Simulation summary

According to RPBE, the rhodium adatom on the mixed aluminum–rhodium termination of CsCl-type RhAl(211) (unreconstructed) (remark: the same calculation in r2SCAN missed its lab check on pure metals' adatoms; this ideal face wouldn't be stable in equilibrium) has a migration energy barrier in the [011̄] direction of 2.00 eV and a sum of formation and migration energies for diffusion along [011̄], stoichiometric composition at 300 °C of 2.97 eV.
At the r2SCAN + T-matrix and Boltzmann transport level, the oxygen monovacancy (V_O) in bromellite (BeO) (charge state +2, free-carrier scattering neglected, defect concentration 1 × 10²⁰ cm⁻³, directionally averaged) (remark: this method missed its lab check on dopants that give free carriers; the defect's scattering is probably a little low; a lower structure may have been missed; this charge state may not be the stable one) shows a κL reduction at 300 K of 55 % and an added lattice thermal resistivity Δ(1/κL) at 300 K of 3.5 m K/kW.
According to PBEsol, rutile TiO2 with 1 Mg for Ti and 2 F for O in 8 formula units (lowest arrangement found, stress-free, space group C2/m, the ideal rutile cell's axes a ≤ b) (remark: the same calculation in r2SCAN+rVV10 missed its lab check; undoped rutile TiO2 comes out much too soft) has a soft TO mode frequency for E ∥ a of 45 cm^-1, a soft-mode frequency along the b axis of 45 cm^-1, a soft-mode wavenumber along c of 87 cm^-1, a soft-mode fraction of the ionic dielectric tensor component ε_ion,aa of 0.82, a soft-mode fraction of the ionic dielectric constant along b of 0.82 and a relative weight of the soft mode in the phonon part of the permittivity (E ∥ c) of 0.16.
According to DLPNO-CCSD(T)/CBS//B3LYP-D4 plus ωB97M-V/SMD solvation with no outer waters, the aqueous complexation reaction [Ge(OH)₆]²⁻ + C₄H₆O₆ = [Ge(C₄H₃O₆)(OH)₃]²⁻ + 3 H₂O (ligand, in any protonation state: L-tartrate) (remark: not checked against measurements, and ωB97M-V/SMD's mean absolute error on binding constants is 8.1 log units) has a log10 equilibrium constant (25 °C) of 32.4.
According to r²SCAN, the junction of two C54 TiSi₂(001) slabs with an interlayer of 28.8 oxygen atoms per nm² (bottom-to-top sequence, in-plane close-packed directions aligned, indexed with a < b < c) (remark: this method missed its lab check; an idealized interface; it has moments that may be an artifact; a lower structure may exist) has a lowest work of separation over all cuts of 1.02 J m-2.
According to r²SCAN, wurtzite GaN with B on 6.25% of the cation sites (stress-free, one quasi-random Ga45B3N48 cell) (remark: not checked against measurements) has a lattice parameter a of 3.144 Å and a lattice constant c of 5.124 Å.
At the optB88-vdW//r2SCAN+rVV10 level, the reaction O-H* + MoO2Cl2 → O-MoO2Cl* + HCl at a full inhibitor layer of 1,3-dimethylimidazol-2-ylidene (bound by IMe + H* → C5H9N2*; 0.7 per nm²) on amorphous SiO₂ with 4.1 OH per 100 Å² of surface (supercell area of 1.45 nm²) (remark: not checked against measurements; one patch of a glass that a learned potential made; the slab has a lower form) shows a ΔE‡ relative to the separated reactants of -0.28 eV, a surface reaction barrier starting from the adsorbed state of 1.14 eV and a ΔEr for forming the adsorbed products from the non-interacting reactants of -0.43 eV.
According to HSE06 on r2SCAN geometries, a Ga atom (bonded to 5 O at 1.86 to 1.97 Å) in amorphous Ga-Zn oxide (Ga:Zn = 5:1) (defect-free, quenched sample 2) (remark: such values missed their lab check; a learned potential made the glass) has a ⁷¹Ga QCC (C_Q) of -11.8 MHz.
At the rev-vdW-DF2//r2SCAN+rVV10 level, the reaction SiF4(g) → SiF3* + F* (dissociative adsorption) at the two atoms of one dimer (bare Si and bare Si) on 2×1-reconstructed Si(001) with all other surface sites terminated by Cl (simulation cell of area 2.36 nm²) (remark: not checked against measurements) shows an adsorption energy prior to reaction (negative values indicate binding) of -0.30 eV and a ΔE_rxn (separated reactants → product) of -1.64 eV.
According to r2SCAN on r2SCAN+rVV10 geometries, a W atom (in F5W; bonded to 5 F, and to N of the surface) of the adsorbed product of the step N-H* + WF6 → N-WF5* + HF on β-Si3N4(0001) with 6.0 NH2 and 6.0 NH per nm² (coverage 0.67 per nm²) (remark: the product may have lower forms; less sure, as electrons probably drifted into a level that the hole pulls down) has a final-state Bader charge of W, including the core-hole charge of 2.99 e and a Bader electrons gained by the adsorbate upon core-hole creation (overestimates the charge transfer) of 0.62.
At the LAK on r2SCAN geometries level, an O atom (bonded to 1 Ga and 2 Zn at 1.81 to 1.98 Å) in amorphous ternary oxide containing gallium and zinc in a mole ratio of 1 to 2 (quenched, defect-free, sample ID 1) (remark: such values missed their lab check; a learned potential made the glass; the sign means little, as η is near 1) shows a ¹⁷O quadrupolar coupling constant C_Q of 3.88 MHz.
At the RPBE level, Al substitution for Si at the (011) TB in MnP-type NiSi (one impurity atom per 0.66 nm²) (remark: not checked against measurements) shows an effect of solute on work of separation, per solute atom, Rice-Wang (positive = cohesion-enhancing, negative = embrittling), ground-state solute site on either fracture surface of 0.06 eV.